With r2SCAN, we obtain for spinel MgCr2S4 a theoretical density of 3.23 g cm⁻³, an energy relative to the most stable decomposition products of -23 meV per atom and an E_coh of 4.18 eV per atom.
Calculations on LiGeBO3 in P-1 with r2SCAN yield a theoretical density of 3.17 g cm⁻³, an energy relative to the most stable decomposition products of 51 meV per atom and an E_coh of 5.48 eV per atom.
With r2SCAN+rVV10, we obtain for CuCrS2 in R3m a theoretical density of 4.62 g cm⁻³, an energy relative to the most stable decomposition products of 14 meV per atom and an E_coh of 4.28 eV per atom.
With PBE, we obtain for NaGaSe2 in I-42d, No. 122 (spin-restricted) a theoretical density of 3.77 g cm⁻³ and an E_coh of 3.10 eV per atom.